Simulation summary

LAK on r²SCAN geometries predicts that an O atom (bonded to 1 Ga and 3 Zn; 3.03 Å from the defect) at an O vacancy (charge 0; the missing O was bonded to 2 Ga and 1 Zn; nearest metals Zn at 1.4 Å, Ga at 1.6 Å, Ga at 2.6 Å, Ga at 3.2 Å and Zn at 3.5 Å) in amorphous InGaZnO4 generated with a cooling rate of 3 K/ps (remark: such values missed their lab check; a learned potential made the glass) has a ¹⁷O C_Q of 2.06 MHz.